## InTiTaO6 (P21/c)
AMSET (r²SCAN's bands fitted to HSE06's, with spin-orbit coupling) results
ratio of POP to total scattering rate for holes in the pristine crystal at T = 300 K: 87 %

## rhombohedral BiLiNb2S4 (R-3m)
r²SCAN+rVV10 results
net magnetic moment μ: 0.00 μB per atom

## ZrAu2Zn (Fm-3m)
GGA-PBE results
volume: 18.2 Å^3/atom

## Ag4TeS7 (R3)
r²SCAN results
transparency bandwidth above the lowest plasmon energy: 0.00 eV
spectral bandwidth of optical hyperbolicity: 0.00 eV
chroma: 12
L*: 41
color coordinate a*: -6
CIELAB yellow-blue coordinate b*: -11

## monoclinic B3KNa2O6 (C2/c)
r²SCAN results
volumetric mass density: 2.47 g cm⁻³
atomisation energy per atom: 5.65 eV per atom

## alpha-Br3Sb
r²SCAN+D3 results
CBM effective mass: 0.80 m_0

## beta-Ga2Se3 (Cc)
r²SCAN+D4 results
volumetric mass density: 5.06 g cm⁻³
decomposition energy (negative if stable): -25 meV/atom

## SrLaRh4 (F-43m)
r²SCAN results
formation energy from the elements: -0.51 eV per atom

## tetragonal Cl6GeK2 (I4/m)
DD-r²SCANH with spin-orbit coupling results
calculated VBM–CBM gap: 4.82 eV

## hexagonal SiSrZn (P-6m2)
GGA-PBEsol results
volume: 23.2 Å^3/atom

## orthorhombic CsIO2 (Amm2)
DD-r²SCANH with spin-orbit coupling results
calculated VBM–CBM gap: 2.91 eV

## orthorhombic Li7PbSi2 (Cmmm)
r²SCAN results
maximum zone-center phonon frequency without the nonanalytic correction: 418 cm⁻¹
min. optical phonon freq.: 68 cm⁻¹
RMS phonon frequency: 276 cm⁻¹